DFT results

| Formula | Case | Method | Mean bond length from La to the ligand's alcohol O [Å] | Mean length of the La–O bonds to the ligand's carboxyl donors [Å] | Mean La–OH(alcohol) bond length [Å] | ⟨r(La–OH2)⟩ [Å] | Number of hydrogen bonds accepted from the solute by outer-shell water molecules | Number of hydrogen bonds accepted from outer-sphere water molecules |
|---|---|---|---|---|---|---|---|---|
| [La(C$_4$H$_3$O$_6$)(H$_2$O)$_6$](aq) | tricapped trigonal prismatic, singlet, ligand bound by 1 alcohol O, 1 alcohol OH and 1 carboxyl O, protonated at coordinated alcohol O; ligand, in any protonation state: L-tartrate | B3LYP-D4/C-PCM with 12 explicit outer waters | 2.487 | 2.563 | 2.810 | 2.698 | 10 | 10 |